DFT results

[rev-vdW-DF2] adsorbed MoO2 on Mo(111) (remark: this method missed its lab check on binding energies): harmonic free energy of adsorption at 10 Pa (200 °C) = -5.92 eV, harmonic free energy of adsorption at 10 Pa (300 °C) = -5.63 eV, harmonic free energy of adsorption at 10 Pa (400 °C) = -5.34 eV
[r²SCAN+rVV10//rev-vdW-DF2] CH3NCNCH3 adsorbed on Si-terminated CoSi2(111) (remark: the same calculation in rev-vdW-DF2 missed its lab check on binding energies): harmonic free energy of adsorption at 10 Pa (200 °C) = -1.35 eV, harmonic free energy of adsorption at 10 Pa (300 °C) = -1.06 eV, harmonic free energy of adsorption at 10 Pa (400 °C) = -0.76 eV
[optB88-vdW//rev-vdW-DF2] CH3C(CH2)NH2(ads) on NiSi2(111) with Si termination (remark: the same calculation in rev-vdW-DF2 missed its lab check on binding energies): harmonic free energy of adsorption at 10 Pa (200 °C) = 0.15 eV, harmonic free energy of adsorption at 10 Pa (300 °C) = 0.41 eV, harmonic free energy of adsorption at 10 Pa (400 °C) = 0.67 eV
[RPBE//rev-vdW-DF2] adsorbed CH2CCH2 on Co(0001) (remark: the same calculation in rev-vdW-DF2 missed its lab check on binding energies; the program warned about an electronic state): harmonic free energy of adsorption at 10 Pa (200 °C) = 0.62 eV, harmonic free energy of adsorption at 10 Pa (300 °C) = 0.89 eV, harmonic free energy of adsorption at 10 Pa (400 °C) = 1.15 eV
[optB88-vdW//rev-vdW-DF2] adsorbed CH3CH2CHCH2 on Ru(10-15) (remark: the same calculation in rev-vdW-DF2 missed its lab check on binding energies): harmonic free energy of adsorption at 10 Pa (200 °C) = -0.62 eV, harmonic free energy of adsorption at 10 Pa (300 °C) = -0.35 eV, harmonic free energy of adsorption at 10 Pa (400 °C) = -0.07 eV
[optB88-vdW//rev-vdW-DF2] SiH3F adsorbed on Ni-terminated δ-Ni2Si(100) (axes b < a < c) (remark: the same calculation in rev-vdW-DF2 missed its lab check on binding energies): harmonic free energy of adsorption at 10 Pa (200 °C) = -0.46 eV, harmonic free energy of adsorption at 10 Pa (300 °C) = -0.21 eV, harmonic free energy of adsorption at 10 Pa (400 °C) = 0.03 eV
[optB88-vdW//rev-vdW-DF2] cyclo[CH(SiCl3)CHCHCHCH] adsorbed on Si-terminated tetragonal MoSi2(112) (remark: the same calculation in rev-vdW-DF2 missed its lab check on binding energies): harmonic free energy of adsorption at 10 Pa (200 °C) = -0.47 eV, harmonic free energy of adsorption at 10 Pa (300 °C) = -0.16 eV, harmonic free energy of adsorption at 10 Pa (400 °C) = 0.15 eV
[rev-vdW-DF2] adsorbed CH2CHOH on Pt(111) (remark: this method missed its lab check on binding energies): harmonic free energy of adsorption at 10 Pa (200 °C) = -0.19 eV, harmonic free energy of adsorption at 10 Pa (300 °C) = 0.07 eV, harmonic free energy of adsorption at 10 Pa (400 °C) = 0.34 eV